| Crystal | Space group | Theory | Bulk modulus B0 [GPa] |
|---|---|---|---|
| Ca₂MgS₃ | Immm, no. 71 | DFT (PBEsol) | 66 |
| Hf₆B₃N₂ | C2/m, no. 12 | PET-OMat-S (machine-learned potential) | 181 |
| Nb₃AgHg | Fmm2, no. 42 | DFT (PBEsol) | 154 |
| Mg₆Sn₅Bi | Immm, no. 71 | DFT (PBEsol) | 49 |
| MgLaNi₂P₂ | P3̄m1, no. 164 | PET-OMat-S (machine-learned potential) | 109 |
| W₃Mo₄ | C2/m, no. 12 | EAM (force field) | 293 |
| Sc₃Ir₂Cu | Cmmm, no. 65 | PET-OMat-S (machine-learned potential) | 130 |
| Ce₂YCd₉ | Immm, no. 71 | PET-OMat-S (machine-learned potential) | 50 |